Calculated properties

Formula  Case  Method  Remark  Result
a-SiO₂ with a surface OH coverage of 4.1 per nm²  reaction O-[C2H6ClSi]* + Ru(EtCp)2 → O-Ru(EtCp)* + [C2H6ClSi]EtCp (Ru(EtCp)2 = bis(ethylcyclopentadienyl)ruthenium) at a full inhibitor layer of dichlorodimethylsilane (bound by SiMe2Cl2 + H* → SiC2H6Cl* + HCl; 2.8 per nm²), in-plane cell area 1.45 nm², pressure of the gas 10 Pa  transition-state theory on ωB97M-V//r2SCAN+rVV10  not checked against measurements; from a constrained structure, not a true saddle; one patch of a glass that a learned potential made; the final products' energy is unknown; the slab has a lower form; with estimated vibrations  base-10 logarithm of the per-site net rate in s⁻¹ at 150 °C, assuming no competing reactions -56.3; base-10 logarithm of the per-site net rate in s⁻¹ at 250 °C, assuming no competing reactions -46.2; base-10 logarithm of the per-site net rate in s⁻¹ at 350 °C, assuming no competing reactions -39.2
Y-doped ZnO (P63mc, 6.25% of Zn sites substituted, 2.6×10²¹ cm⁻³)  periodic charge-neutral doping, pristine r2SCAN lattice constants, SOC not included  DFT-r2SCAN  not checked against measurements  ε_F − ε_c 1.726 eV